Computed values

1. ordered InP0.8Sb0.2 (Imm2), (100) plane strained biaxially by -3.6%: MACE-MPA-0 (machine-learned potential) energy relative to the unstrained cell 24.34 meV/atom, mean in-plane stress, positive in tension -3.876 GPa
2. chalcopyrite silver gallium diselenide (I-42d), uniaxial [110] strain of +2.4%, laterally clamped: r2SCAN meta-GGA lowest optical phonon at the zone centre (negative if imaginary) 27.34 cm⁻¹
3. Ag4Hg (Immm): PET-MAD-S 1.6 (machine-learned potential) (remark: without LO-TO splitting) highest zone-center phonon 141 cm⁻¹
4. Ga2AlN3 (P3m1), at 5 GPa: r2SCAN meta-GGA lowest optical phonon at the zone centre (negative if imaginary) 128.4 cm⁻¹, mean lattice thermal conductivity at 300 K 162.6 W/(m K), lattice thermal conductivity across the c axis at 300 K 182.7 W/(m K), lattice thermal conductivity along the c axis at 300 K 122.5 W/(m K), mean lattice thermal conductivity at 300 K with a single isotope of each element 183.9 W/(m K)
5. Sn3Pt2S8Se2 (P3m1), -1.5% uniaxial strain along [11-20]: PET-OMat-S+D3(BJ) (machine-learned potential) (remark: without LO-TO splitting) highest zone-center phonon 351 cm⁻¹
6. Cu4S4Zr (I-42m), (110) plane strained biaxially by +1.6%: HISS calculated band gap 3.2 eV
7. Ag2CuIn (Imm2): r2SCAN meta-GGA lattice constant a 4.031 Å, lattice constant b 4.186 Å, lattice constant c 8.008 Å, density 9.686 g/cm³, mean distance to the nearest neighbour 2.830 Å
8. FrCs2K3Br6 (C2/m): r2SCAN meta-GGA hole mass (harmonic mean over directions) 1.563 m_e, highest zone-centre vibration of the computed cell 118.4 cm⁻¹, energy of mixing from FrKBr2 and CsKBr2 in the R-3m structure 0.457 meV/atom